Calculated properties

compound; symmetry; method; formation energy [eV/atom]; experimental value
ZrGeO4; I41/a; r²SCAN+rVV10; -2.88; -
Ca₃RhO₆; P2₁/c; DFT (r2SCAN); -2.23; -
CaCrF₄; P4/mcc; DFT (r2SCAN); -3.37; -
BeB₇; C2/m; r²SCAN+rVV10; -0.09; -
LiVOF₃; P2₁; r²SCAN+U; -2.98; -
Bi₂Ge₃Te₆; R3m; r²SCAN+rVV10; -0.12; Bi2Ge3Te6 (R-3m): formation enthalpy -234 kJ/mol
OsIrBe₂; Fm3̄m; DFT-PBE; -0.26; -
CsCoFeO₄; I4̄; DFT (r2SCAN); -1.29; -
NiMoO(PO₄); C2/c; DFT (r2SCAN); -1.90; -
W₂OsB; Pnma; DFT (r2SCAN); -0.11; -
Hg₃MnS₂F₆; P3̄m1; r²SCAN+U+rVV10; -1.61; -
N2O3; P212121; r²SCAN+D4; -0.02; -
NaAlP8; C2; r²SCAN+rVV10; -0.13; -
ThTaB4; Cmmm; DFT (r2SCAN); -0.66; -
UAu₅; F4̄3m; DFT (r2SCAN); -0.28; -
Ni₂TiS₃; P6₃/mmc; r²SCAN+rVV10; -0.92; -
lanthanum yttrium sulfide; Pnma; r²SCAN+rVV10; -2.50; -
LaYSc₂O₆; Pmc2₁; DFT (r2SCAN); -3.83; -
KBaCd3Bi4; Cmc21; r²SCAN+rVV10; -0.40; -
PtZnIn₂; Cmcm; DFT (r2SCAN); -0.33; -
B₄H₄S₆; P1̄; r²SCAN+D4; -0.33; -
YTOS; I4/mmm; DFT (r2SCAN); -3.21; -
SeI₂O₆; C2/c; r²SCAN+rVV10; -0.36; -
Li₂Ba₂TeO₆; R3̄m; hybrid DFT (HSE06); -2.12; -